Relaxed structures from a DFT study of O on C's site at the perfect 60° dislocation in C (Fd-3m)

They can include metastable forms and reference structures, such as a clean host or a free molecule. Learned potentials proposed many of the starting structures, and made any amorphous part.

The defect in the dipole's cell (C575O, charge -1, net moment 1 μB), relaxed in r2SCAN:
576
Lattice="12.0139 -12.4428 -0.6618 14.2418 12.4428 0.4701 0 0 10.0687" pbc="T T T"
C 15.654 -0.224 -0.078
C 17.006 0.343 -0.105
C 12.984 -10.642 0.027
C 14.512 -10.135 0.045
C 10.175 -2.407 0.03
C 14.49 -2.337 0.018
C 11.55 -1.852 -0.01
C 15.913 -1.778 0.016
C 10.147 -10.105 0.06
C 10.251 -8.564 0.1
C 14.617 -8.582 0.077
C 11.71 -8.052 0.083
C 16.135 -8.085 0.109
C 11.745 -6.508 0.092
C 16.153 -6.499 0.114
C 8.881 -6.021 0.149
C 13.196 -5.984 0.082
C 8.869 -4.517 0.132
C 13.162 -4.43 0.065
C 17.615 -4.349 0.135
C 10.266 -3.955 0.081
C 14.601 -3.895 0.063
C 7.422 -2.127 0.142
C 7.444 -6.511 0.222
C 17.643 -5.964 0.154
C 19.115 -3.765 0.183
C 19.05 -2.128 0.158
C 7.205 -0.687 0.198
C 6.018 -4.053 0.327
C 20.809 -1.653 0.33
C 4.586 -4.483 0.394
C 6.042 -2.596 0.36
C 25.512 -0.262 0.435
C 21.111 -0.119 0.411
C 22.684 0.309 0.435
C 3.334 -1.872 0.523
C 22.926 1.857 0.545
C 3.575 -0.318 0.633
C 0.769 0.253 0.639
C 5.085 0.115 0.697
C 20.206 2.498 0.707
C 20.228 3.986 0.742
C 21.666 4.438 0.673
C 5.443 1.659 0.756
C 18.808 6.472 0.842
C 18.82 2.034 0.91
C 7.199 2.149 0.905
C 7.139 3.778 0.884
C 8.64 4.358 0.931
C 17.388 4.483 0.923
C 8.614 5.972 0.914
C 17.375 5.988 0.912
C 10.329 1.781 1.043
C 11.755 2.334 1.043
C 16.071 2.394 1.024
C 11.65 3.893 1.001
C 15.986 3.936 0.977
C 13.092 4.423 0.999
C 13.062 5.976 0.984
C 10.107 6.501 0.955
C 14.515 6.496 0.974
C 14.553 8.039 0.986
C 10.127 8.085 0.963
C 16.013 8.548 0.968
C 11.649 8.577 0.995
C 11.762 10.129 1.03
C 16.118 10.091 1.009
C 13.29 10.634 1.046
C 9.23 -0.343 1.146
C 10.581 0.221 1.131
O 18.911 0.651 1.072
C 14.692 1.843 1.067
C 13.504 -0.262 1.178
C 17.776 -0.084 1.191
C 14.892 0.284 1.157
C 10.817 -10.629 1.297
C 12.306 -10.117 1.297
C 12.414 -8.569 1.33
C 13.901 -8.056 1.336
C 13.931 -6.499 1.343
C 10.998 -4.456 1.34
C 15.37 -4.401 1.34
C 12.414 -3.918 1.315
C 12.308 -2.363 1.268
C 16.731 -2.265 1.319
C 9.445 -1.924 1.285
C 13.711 -1.823 1.251
C 18.217 -1.639 1.339
C 9.564 -8.037 1.38
C 9.594 -6.52 1.392
C 18.394 -6.497 1.439
C 11.025 -5.995 1.358
C 15.407 -5.976 1.358
C 8.165 -4.058 1.418
C 16.839 -3.843 1.362
C 8.129 -2.59 1.36
C 6.73 -6.016 1.521
C 6.737 -4.538 1.533
C 19.877 -4.306 1.476
C 21.412 -3.816 1.551
C 21.498 -2.243 1.589
C 23.1 -1.774 1.634
C 3.893 -3.95 1.69
C 3.963 -2.431 1.74
C 5.365 -2.018 1.703
C 23.345 -0.233 1.689
C 24.857 0.265 1.705
C 20.799 0.514 1.739
C 22.297 2.42 1.85
C 7.131 -0.628 1.898
C 5.664 -0.502 1.936
C 1.428 -0.276 1.889
C 2.948 0.223 1.913
C 20.876 1.974 1.897
C 22.368 3.928 1.895
C 3.18 1.767 1.964
C 4.774 2.239 2.011
C 4.853 3.816 2.042
C 19.524 4.49 2.05
C 6.382 4.314 2.11
C 19.527 5.974 2.06
C 7.865 6.504 2.147
C 8.034 1.681 2.227
C 18.155 2.478 2.223
C 9.417 3.854 2.22
C 18.109 3.989 2.167
C 10.885 4.404 2.242
C 15.255 4.444 2.238
C 10.852 5.977 2.227
C 15.232 5.982 2.223
C 12.33 6.494 2.241
C 16.664 6.503 2.186
C 16.698 8.021 2.202
C 8.338 0.147 2.303
C 12.531 1.818 2.328
C 16.812 1.898 2.3
C 9.515 2.284 2.26
C 13.935 2.356 2.31
C 13.836 3.91 2.264
C 12.364 8.05 2.252
C 13.853 8.56 2.256
C 13.968 10.108 2.292
C 15.458 10.618 2.292
C 11.341 -0.289 2.424
C 12.728 0.256 2.407
C 17.061 0.353 2.443
C 12.984 -10.642 2.544
C 14.492 -2.336 2.536
C 11.551 -1.852 2.512
C 15.922 -1.78 2.539
C 15.685 -0.226 2.463
C 10.157 -10.102 2.579
C 14.509 -10.134 2.562
C 10.256 -8.561 2.617
C 14.617 -8.581 2.594
C 11.713 -8.05 2.6
C 16.135 -8.084 2.626
C 11.746 -6.507 2.609
C 16.153 -6.498 2.631
C 13.197 -5.984 2.599
C 13.162 -4.429 2.582
C 10.268 -3.955 2.604
C 14.603 -3.895 2.58
C 10.178 -2.407 2.551
C 7.385 -2.048 2.572
C 7.45 -6.505 2.741
C 8.886 -6.02 2.675
C 17.644 -5.965 2.67
C 8.873 -4.521 2.66
C 17.616 -4.35 2.652
C 19.119 -3.766 2.697
C 19.056 -2.13 2.679
C 6.021 -4.033 2.838
C 20.838 -1.66 2.849
C 4.588 -4.472 2.907
C 6.041 -2.558 2.861
C 21.212 -0.131 2.942
C 3.342 -1.872 3.047
C 25.517 -0.262 2.953
C 22.738 0.305 2.984
C 22.943 1.86 3.068
C 3.601 -0.324 3.166
C 5.186 0.116 3.234
C 0.767 0.253 3.156
C 20.227 2.536 3.24
C 21.675 4.45 3.192
C 5.476 1.661 3.279
C 20.241 4.008 3.26
C 7.195 2.143 3.423
C 7.141 3.777 3.405
C 8.641 4.357 3.449
C 17.384 4.499 3.432
C 8.614 5.971 3.432
C 17.374 5.999 3.42
C 18.81 6.481 3.355
C 18.879 2.021 3.508
C 16.069 2.397 3.543
C 11.648 3.891 3.518
C 15.984 3.942 3.491
C 13.09 4.423 3.516
C 13.061 5.976 3.501
C 10.108 6.499 3.472
C 14.515 6.497 3.491
C 14.553 8.04 3.503
C 10.129 8.082 3.481
C 16.014 8.549 3.485
C 11.652 8.576 3.513
C 11.767 10.127 3.548
C 16.121 10.092 3.53
C 10.534 0.22 3.636
C 10.318 1.777 3.558
C 14.692 1.845 3.583
C 11.75 2.331 3.561
C 13.294 10.633 3.563
C 9.141 -0.363 3.654
C 13.506 -0.261 3.69
C 14.892 0.283 3.674
C 10.823 -10.628 3.818
C 12.309 -10.117 3.817
C 12.415 -8.569 3.849
C 12.416 -3.919 3.832
C 12.31 -2.363 3.785
C 16.732 -2.284 3.838
C 9.425 -1.909 3.793
C 13.712 -1.823 3.768
C 17.912 -0.155 3.783
C 13.902 -8.056 3.854
C 9.568 -8.038 3.899
C 9.597 -6.523 3.91
C 13.93 -6.5 3.861
C 11.027 -5.995 3.876
C 15.406 -5.978 3.876
C 11 -4.456 3.858
C 15.369 -4.406 3.858
C 8.148 -4.018 3.921
C 16.836 -3.852 3.88
C 8.094 -2.504 3.861
C 18.214 -1.681 3.871
C 18.394 -6.496 3.956
C 6.732 -6.004 4.035
C 6.734 -4.525 4.045
C 19.879 -4.306 3.994
C 21.416 -3.819 4.069
C 21.509 -2.249 4.108
C 3.901 -3.945 4.208
C 5.41 -2.01 4.229
C 23.111 -1.777 4.154
C 23.373 -0.233 4.219
C 24.871 0.265 4.231
C 20.627 0.489 4.184
C 19.139 0.609 4.156
C 3.984 -2.424 4.262
C 1.425 -0.276 4.401
C 2.939 0.223 4.422
C 20.902 2.002 4.404
C 22.308 2.416 4.367
C 22.372 3.931 4.412
C 5.761 -0.535 4.515
C 3.179 1.768 4.475
C 4.774 2.242 4.525
C 4.853 3.818 4.558
C 6.382 4.316 4.627
C 19.523 4.514 4.561
C 19.528 5.989 4.575
C 18.131 2.566 4.721
C 9.415 3.85 4.737
C 18.092 4.035 4.671
C 10.852 5.975 4.744
C 15.232 5.984 4.74
C 7.865 6.504 4.664
C 16.666 6.505 4.704
C 16.701 8.024 4.72
C 8.034 1.659 4.756
C 12.529 1.818 4.843
C 16.808 1.911 4.804
C 9.513 2.275 4.778
C 13.935 2.356 4.826
C 13.836 3.911 4.781
C 10.884 4.402 4.759
C 15.255 4.446 4.754
C 12.33 6.493 4.759
C 12.364 8.049 4.77
C 13.853 8.56 4.774
C 13.968 10.107 4.81
C 15.455 10.618 4.808
C 11.339 -0.29 4.932
C 8.391 0.105 4.891
C 12.727 0.256 4.915
C 17.023 0.335 4.945
C 11.55 -1.851 5.024
C 15.664 -0.226 4.963
C 12.987 -10.642 5.064
C 10.156 -10.103 5.099
C 14.513 -10.135 5.08
C 10.254 -8.563 5.136
C 14.618 -8.582 5.112
C 11.712 -8.051 5.118
C 16.135 -8.085 5.144
C 11.746 -6.507 5.127
C 16.152 -6.5 5.149
C 13.197 -5.984 5.117
C 13.162 -4.43 5.099
C 10.267 -3.952 5.116
C 14.602 -3.897 5.098
C 10.175 -2.405 5.064
C 14.491 -2.338 5.053
C 15.918 -1.783 5.053
C 8.885 -6.014 5.183
C 17.644 -5.966 5.189
C 8.872 -4.512 5.167
C 17.615 -4.354 5.17
C 19.119 -3.771 5.219
C 7.422 -2.126 5.176
C 19.052 -2.148 5.198
C 7.205 -0.686 5.233
C 7.452 -6.497 5.256
C 4.586 -4.478 5.428
C 6.018 -4.05 5.361
C 6.043 -2.594 5.394
C 20.841 -1.66 5.357
C 21.198 -0.121 5.422
C 25.524 -0.263 5.476
C 22.713 0.308 5.482
C 3.334 -1.872 5.558
C 22.94 1.858 5.585
C 3.576 -0.318 5.668
C 5.085 0.114 5.731
C 0.774 0.252 5.678
C 20.222 2.575 5.736
C 21.676 4.46 5.706
C 5.443 1.659 5.791
C 20.243 4.032 5.77
C 19.063 0.664 5.912
C 7.199 2.149 5.94
C 18.84 2.108 5.936
C 7.139 3.778 5.919
C 8.614 5.971 5.949
C 17.372 6.001 5.944
C 18.807 6.48 5.875
C 11.649 3.893 6.036
C 15.984 3.943 6.009
C 8.64 4.357 5.966
C 13.091 4.424 6.033
C 17.382 4.504 5.954
C 13.062 5.977 6.019
C 10.108 6.499 5.99
C 14.515 6.497 6.008
C 14.553 8.04 6.02
C 10.13 8.081 6
C 16.013 8.549 6.003
C 11.652 8.574 6.031
C 16.118 10.091 6.044
C 10.328 1.781 6.078
C 14.691 1.845 6.099
C 11.754 2.335 6.078
C 16.068 2.398 6.056
C 11.769 10.124 6.068
C 13.296 10.632 6.083
C 9.23 -0.342 6.18
C 13.503 -0.261 6.208
C 17.861 -0.11 6.238
C 10.581 0.222 6.165
C 14.892 0.283 6.189
C 10.818 -10.63 6.335
C 12.306 -10.117 6.334
C 12.414 -3.919 6.349
C 12.308 -2.363 6.302
C 9.445 -1.923 6.32
C 13.711 -1.823 6.285
C 12.414 -8.57 6.366
C 13.901 -8.056 6.371
C 9.561 -8.04 6.415
C 9.593 -6.52 6.427
C 13.93 -6.499 6.378
C 11.025 -5.995 6.393
C 15.406 -5.977 6.393
C 10.998 -4.456 6.375
C 15.37 -4.404 6.375
C 16.838 -3.847 6.397
C 8.13 -2.588 6.395
C 16.735 -2.274 6.355
C 18.218 -1.657 6.383
C 18.394 -6.497 6.474
C 19.877 -4.309 6.513
C 8.166 -4.056 6.453
C 6.731 -6.009 6.556
C 6.738 -4.534 6.568
C 21.413 -3.818 6.585
C 21.5 -2.245 6.623
C 20.516 0.515 6.636
C 3.893 -3.949 6.726
C 5.365 -2.018 6.738
C 23.1 -1.775 6.669
C 23.346 -0.233 6.726
C 24.858 0.265 6.744
C 3.963 -2.431 6.776
C 7.131 -0.627 6.933
C 1.43 -0.277 6.926
C 2.949 0.223 6.949
C 20.855 1.993 6.907
C 22.282 2.405 6.876
C 22.361 3.926 6.926
C 5.664 -0.502 6.971
C 3.181 1.767 6.999
C 4.774 2.239 7.046
C 4.853 3.816 7.077
C 6.382 4.314 7.145
C 19.523 4.51 7.081
C 19.527 5.985 7.096
C 18.151 2.521 7.226
C 18.101 4.013 7.19
C 7.865 6.503 7.182
C 16.664 6.505 7.223
C 16.698 8.021 7.239
C 8.338 0.148 7.338
C 8.034 1.681 7.262
C 16.817 1.905 7.317
C 9.515 2.284 7.294
C 13.934 2.357 7.342
C 9.417 3.854 7.255
C 13.836 3.911 7.298
C 10.885 4.404 7.277
C 15.254 4.445 7.271
C 10.852 5.976 7.262
C 15.231 5.983 7.258
C 12.33 6.493 7.277
C 12.364 8.049 7.288
C 13.854 8.559 7.292
C 13.969 10.106 7.329
C 15.459 10.617 7.329
C 12.728 0.256 7.44
C 12.53 1.818 7.361
C 11.551 -1.852 7.546
C 11.341 -0.289 7.457
C 15.685 -0.22 7.476
C 17.063 0.356 7.453
C 12.983 -10.642 7.58
C 10.145 -10.106 7.612
C 14.509 -10.134 7.597
C 14.616 -8.581 7.629
C 11.71 -8.052 7.635
C 11.744 -6.508 7.644
C 13.196 -5.984 7.634
C 13.162 -4.43 7.616
C 10.268 -3.955 7.639
C 14.603 -3.895 7.614
C 10.178 -2.408 7.586
C 14.493 -2.335 7.569
C 7.385 -2.048 7.607
C 15.922 -1.777 7.569
C 10.249 -8.565 7.651
C 16.135 -8.084 7.661
C 16.152 -6.499 7.666
C 8.884 -6.021 7.709
C 17.643 -5.965 7.705
C 8.873 -4.522 7.695
C 17.615 -4.351 7.687
C 19.116 -3.766 7.733
C 19.053 -2.126 7.712
C 7.45 -6.506 7.776
C 4.588 -4.473 7.945
C 6.021 -4.034 7.874
C 6.041 -2.558 7.897
C 20.812 -1.657 7.868
C 21.113 -0.126 7.921
C 25.512 -0.262 7.989
C 22.681 0.307 7.982
C 3.342 -1.873 8.082
C 22.921 1.852 8.094
C 3.602 -0.324 8.202
C 0.766 0.253 8.192
C 21.67 4.45 8.224
C 5.186 0.115 8.269
C 5.476 1.66 8.313
C 20.212 2.549 8.251
C 20.237 4.013 8.289
C 7.141 3.778 8.439
C 18.81 6.479 8.393
C 18.857 2.034 8.45
C 7.195 2.143 8.458
C 15.985 3.94 8.524
C 8.64 4.357 8.484
C 17.385 4.494 8.468
C 8.614 5.972 8.467
C 13.061 5.976 8.537
C 17.374 5.996 8.46
C 10.107 6.5 8.508
C 14.515 6.495 8.526
C 14.553 8.039 8.539
C 10.127 8.084 8.516
C 16.014 8.547 8.522
C 11.649 8.576 8.548
C 10.318 1.777 8.593
C 14.692 1.845 8.612
C 11.751 2.33 8.595
C 16.068 2.398 8.568
C 11.648 3.891 8.553
C 13.091 4.422 8.551
C 11.762 10.127 8.584
C 16.121 10.09 8.566
C 13.29 10.633 8.6
C 9.142 -0.364 8.689
C 13.507 -0.26 8.72
C 10.535 0.22 8.67
C 14.891 0.285 8.699
C 19.099 0.616 8.653
C 10.812 -10.63 8.849
C 12.304 -10.118 8.85
C 12.31 -2.364 8.818
C 9.425 -1.91 8.828
C 13.712 -1.822 8.801
C 17.893 -0.12 8.776
C 12.413 -8.57 8.882
C 13.9 -8.057 8.888
C 9.559 -8.044 8.933
C 9.593 -6.527 8.945
C 13.93 -6.5 8.895
C 11.025 -5.998 8.91
C 15.406 -5.978 8.91
C 10.999 -4.458 8.892
C 15.369 -4.404 8.892
C 12.415 -3.919 8.867
C 16.836 -3.847 8.914
C 8.093 -2.506 8.896
C 16.734 -2.275 8.873
C 18.21 -1.661 8.899
C 18.393 -6.495 8.99
C 19.876 -4.303 9.028
C 8.146 -4.021 8.956
C 6.73 -6.011 9.07
C 6.733 -4.53 9.081
C 21.41 -3.811 9.102
C 21.492 -2.234 9.139
C 3.901 -3.947 9.244
C 23.091 -1.772 9.185
C 23.327 -0.232 9.234
C 20.501 0.499 9.193
C 3.984 -2.425 9.297
C 5.41 -2.011 9.263
C 24.85 0.266 9.257
C 1.424 -0.276 9.436
C 20.856 1.975 9.426
C 22.279 2.401 9.395
C 22.359 3.919 9.444
C 5.761 -0.536 9.55
C 2.938 0.223 9.457
C 3.178 1.768 9.51
C 4.775 2.242 9.56
C 4.853 3.818 9.592
C 19.521 4.494 9.6
C 19.526 5.977 9.614
C 18.132 2.517 9.733
C 18.096 4.005 9.709
C 6.382 4.316 9.661
C 7.864 6.506 9.699
C 16.667 6.5 9.741
C 8.034 1.658 9.791
C 16.8 1.903 9.83
C 9.513 2.275 9.812
C 9.415 3.85 9.772
C 13.837 3.91 9.816
C 10.884 4.402 9.794
C 15.257 4.442 9.789
C 10.851 5.976 9.779
C 15.233 5.981 9.775
C 12.329 6.493 9.793
C 12.363 8.049 9.804
C 16.702 8.021 9.756
C 13.852 8.56 9.809
C 13.966 10.107 9.844
C 15.454 10.618 9.843
C 8.391 0.104 9.926
C 12.729 0.256 9.949
C 12.531 1.818 9.877
C 13.937 2.356 9.859
C 11.34 -0.29 9.967
